Calculated properties

* Ni3 P2 Y1 [C2/m]: r2SCAN meta-GGA orbital-resolved DOS at EF for Y 4d (eV⁻¹ per Y atom) 0.51, orbital-resolved DOS at EF for Ni 3d (eV⁻¹ per Ni atom) 0.85, orbital-resolved DOS at EF for P 3p (eV⁻¹ per P atom) 0.34
* Fe2 Se2 Y7 [Imm2]: r2SCAN meta-GGA orbital-resolved DOS at EF for Y 4d (eV⁻¹ per Y atom) 0.46, orbital-resolved DOS at EF for Fe 3d (eV⁻¹ per Fe atom) 0.29, orbital-resolved DOS at EF for Se 4p (eV⁻¹ per Se atom) 0.046
* C1 Cr1 Ga1 Nb1 [P-3m1]: r2SCAN meta-GGA average QTAIM charge of Nb 1.24 e, average QTAIM charge of Cr 1.07 e, average QTAIM charge of Ga -0.58 e, average QTAIM charge of C -1.73 e
* Ga1 Ni1 Sm1 [Pnma]: r2SCAN meta-GGA Drude plasma energy ħΩ_p 3.09 eV, root mean square (RMS) electron velocity on the Fermi surface 3.39 ×10⁵ m/s, product of resistivity and mean free path 18.8 ×10⁻¹⁶ Ω m², ωp,min 2.86 eV, maximum plasma energy ħω_p 3.21 eV, ρλ along the most favorable axis 17.6 ×10⁻¹⁶ Ω m²
* Ca1 P4 U3 [Cmmm]: r2SCAN meta-GGA Drude plasma energy ħΩ_p 2.21 eV, root mean square (RMS) electron velocity on the Fermi surface 2.40 ×10⁵ m/s, product of resistivity and mean free path 30.3 ×10⁻¹⁶ Ω m², ωp,min 2.07 eV, maximum plasma energy ħω_p 2.38 eV, ρλ along the most favorable axis 27.0 ×10⁻¹⁶ Ω m²
* ScTiB4 [Immm]: r2SCAN meta-GGA electric field gradient Vzz at Sc 1.28 ×10²¹ V/m², scandium electric field gradient (EFG) asymmetry parameter 0.25, Sc quadrupolar coupling constant CQ (absolute value) 6.81 MHz, highest Sc NQR frequency 1.45 MHz, electric field gradient Vzz at Ti 2.51 ×10²¹ V/m², titanium electric field gradient (EFG) asymmetry parameter 0.17
* Al1 Ga1 Mg1 Zr1 [Pmmm]: r2SCAN meta-GGA interband contribution to ε2 at 0.5 eV 19, interband contribution to ε2 at 0.75 eV 19, interband contribution to ε2 at 1 eV 18, interband contribution to ε2 at 1.25 eV 16, interband contribution to ε2 at 1.5 eV 17, interband contribution to ε2 at 2 eV 20
* Cr1 S4 Sn1 Zn1 [Imma]: r2SCAN meta-GGA orbital-resolved DOS at EF for Zn 3d (eV⁻¹ per Zn atom) 0.005, orbital-resolved DOS at EF for Cr 3d (eV⁻¹ per Cr atom) 1.07, orbital-resolved DOS at EF for Sn 5s (eV⁻¹ per Sn atom) 0.43, orbital-resolved DOS at EF for Sn 5p (eV⁻¹ per Sn atom) 0.043, orbital-resolved DOS at EF for S 3p (eV⁻¹ per S atom) 0.23
* Be2 Cd1 Se3 [Fdd2]: r2SCAN meta-GGA stiffness matrix element C44 45.6 GPa, stiffness matrix element C55 45.1 GPa, stiffness matrix element C66 25.4 GPa
* C8H6AgN3O2 [P21/c]: r2SCAN+rVV10 calculated Eg^dir 2.51 eV
* Ag6 Au5 Bi1 [Cmmm]: r2SCAN meta-GGA electric field gradient Vzz at Bi -19.5 ×10²¹ V/m², bismuth electric field gradient (EFG) asymmetry parameter 0.34, Bi quadrupolar coupling constant CQ (absolute value) 199 MHz, highest Bi NQR frequency 32.8 MHz
* Ra2SbCl [R-3m]: r2SCAN+SOC spin-splitting energy ΔE (VB) 0.00 meV, spin-splitting coefficient αVB 0.00 eV Å, spin-orbit-induced spin splitting in the conduction band 0.00 meV, coefficient α of the linear-in-k spin splitting in the conduction band 0.00 eV Å